| crystal | symmetry | system | method | electronic density of states near the Fermi level (within about 0.4 eV) [states/eV per atom] |
|---|---|---|---|---|
| B20 PtAl | P213 | Pd substituting for Al, 1 in 16 | HSE12s | 0.280 |